First-principles data

Crystal; Space group; Case; Theory; Remark; Result; measured
TaTiO₄; Cmmm, No. 65; -; DFT-PBEsol; -; "density of states within about 0.4 eV of the Fermi energy 0.492 states/eV per atom; spin polarisation of the electronic states near the Fermi level 39.83 %; highest spin moment of any atom 0.397 Bohr magnetons"; -
HfZrN₂; P6̄m2, No. 187; neutral Zr on the Hf site, (0001)-oriented, in-plane biaxial strain of -1.2%, supercell size 36 atoms; DFT-PBEsol; -; density of states within about 0.4 eV of the Fermi energy 0.257 states/eV per atom; -
tantalum(IV) carbide; P6₃mc, No. 186; neutral C interstitial, periodic cell with 36 atoms; DFT-PBE; -; density of states within about 0.4 eV of the Fermi energy 0.383 states/eV per atom; -
Hf₂ZrTiTe₈; P2/m, No. 10; -; optB88-vdW; doubtful: the average over energy may be far from the value at the Fermi level itself, and can even change the other way; density of states within about 0.4 eV of the Fermi energy 0.334 states/eV per atom; -
Hf₅NbC₆; P3̄m1, No. 164; neutral Hf monovacancy (site 3 of 3), periodic cell with 48 atoms; DFT-PBEsol; -; density of states within about 0.4 eV of the Fermi energy 0.226 states/eV per atom; -
KGa₃; Fm3̄m, No. 225; -; DFT-PBEsol; doubtful; density of states within about 0.4 eV of the Fermi energy 0.287 states/eV per atom; -
Hf₅Ga₃; P6₃/mcm, No. 193; neutral Hf monovacancy (15-fold site), periodic cell with 32 atoms; DFT-PBEsol; doubtful: the average over energy may be far from the value at the Fermi level itself, and can even change the other way; density of states within about 0.4 eV of the Fermi energy 0.777 states/eV per atom; -
Sr4NbSnTi2O12; I4/mmm; -; DFT (LDA); doubtful; density of states within about 0.4 eV of the Fermi energy 0.179 states/eV per atom; -
Al₂Cu; P3̄m1, No. 164; -; DFT (LDA); doubtful; density of states within about 0.4 eV of the Fermi energy 0.255 states/eV per atom; -
Zr₃Se₄Te₂; P3m1, No. 156; neutral Se monovacancy (site 3 of 4), periodic cell with 36 atoms; rVV10; doubtful; density of states within about 0.4 eV of the Fermi energy 0.323 states/eV per atom; -
TaWSe₄; P6̄m2, No. 187; Cl at the Se position (next to 3 W), biaxial ε∥ = +0.5% on (0001), doping level 1/16; DFT-PBE; -; density of states within about 0.4 eV of the Fermi energy 0.388 states/eV per atom; -
W₃Mo₂; Fmmm, No. 69; Nb at the W position (next to 2 Mo and 6 W), 16.7% Nb substitution; r2SCAN+SOC; -; density of states within about 0.4 eV of the Fermi energy 0.470 states/eV per atom; -
C40 tantalum disilicide; P6₂22, No. 180; Ga at the Si position, 16.7% Ga substitution; WC; -; density of states within about 0.4 eV of the Fermi energy 0.250 states/eV per atom; -
TiTaNbC3; I4mm; W substituting for Ta, 1 in 5; DFT-r2SCAN; -; density of states within about 0.4 eV of the Fermi energy 0.313 states/eV per atom; -
LiInOTe; Pmm2, No. 25; Ga at the In position, sublattice concentration 1/8; DFT (LDA); -; density of states within about 0.4 eV of the Fermi energy 0.211 states/eV per atom; -
HfTi3C2N2; Pm; V substituting for Ti (site 3 of 3), 1 in 12; DFT-PBE; -; density of states within about 0.4 eV of the Fermi energy 0.335 states/eV per atom; -
HfZr₄C₂N₃; Cm, No. 8; B at the C position (next to 3 Hf and 3 Zr), sublattice concentration 1/6; PBE+rVV10L; -; density of states within about 0.4 eV of the Fermi energy 0.263 states/eV per atom; -
WTiSe4; P-6m2; neutral Se vacancy (next to 3 Ti), 24-atom cell; rev-vdW-DF2; -; density of states within about 0.4 eV of the Fermi energy 0.296 states/eV per atom; -
ScHf₃ZrAlN₂; P3m1, No. 156; -; DFT-PBEsol; -; "density of states within about 0.4 eV of the Fermi energy 0.651 states/eV per atom; mixing energy relative to ScHf₄AlN₂ and ScZr₄AlN₂ in the P6̄m2 structure 2.269 meV/atom"; -
W₂GeSiO₈; Pmmm, No. 47; neutral O monovacancy (next to 2 Si), periodic cell with 36 atoms; DFT-PBE; -; density of states within about 0.4 eV of the Fermi energy 0.330 states/eV per atom; -
Rh₃Al; P6₃/mmc, No. 194; -; DFT-PBEsol; -; density of states within about 0.4 eV of the Fermi energy 0.988 states/eV per atom; -
MnCoFe3Ni3; P-4m2; -; DFT-PBE; -; "density of states within about 0.4 eV of the Fermi energy 1.118 states/eV per atom; spin polarisation of the electronic states near the Fermi level -34.24 %; highest spin moment of any atom 2.790 Bohr magnetons"; -
NiAs-type chromium monoantimonide; P6₃/mmc, No. 194; -; DFT (LDA); -; "density of states within about 0.4 eV of the Fermi energy 0.568 states/eV per atom; spin polarisation of the electronic states near the Fermi level 39.24 %; highest spin moment of any atom 3.199 Bohr magnetons"; ordered moment = 2.7 μB (hexagonal, for Cr, neutron diffraction)
Li₂Ga; Cmcm, No. 63; -; vdW-DF2; -; density of states within about 0.4 eV of the Fermi energy 0.249 states/eV per atom; -
Ba2IrO4; I4/mmm; neutral Ba interstitial, 35-atom cell; DFT-PBEsol; doubtful; density of states within about 0.4 eV of the Fermi energy 0.333 states/eV per atom; -
CaF2-type nickel disilicide; -; -; DFT-r2SCAN; -; density of states within about 0.4 eV of the Fermi energy 0.277 states/eV per atom; -
Bi₄TeSe; P3̄m1, No. 164; Br at the Te position, 25% Br substitution; WC; doubtful; density of states within about 0.4 eV of the Fermi energy 0.416 states/eV per atom; -
Hf4CN3; R-3m; -; DFT-PBEsol; -; density of states within about 0.4 eV of the Fermi energy 0.262 states/eV per atom; -
Si₄Ge₃C; P4̄3m, No. 215; -; DFT-PBE; -; density of states within about 0.4 eV of the Fermi energy 0.089 states/eV per atom; -
TaTiN2; P4/mmm; -; DFT (LDA); -; density of states within about 0.4 eV of the Fermi energy 0.432 states/eV per atom; -
B2 RuAl; Pm-3m; neutral Ru vacancy, 32-atom cell; DFT-PBE; -; density of states within about 0.4 eV of the Fermi energy 0.712 states/eV per atom; -
Au₂Mg; I4/mmm, No. 139; Zn at the Mg position, 20% Zn substitution; DFT-PBEsol; -; density of states within about 0.4 eV of the Fermi energy 0.289 states/eV per atom; -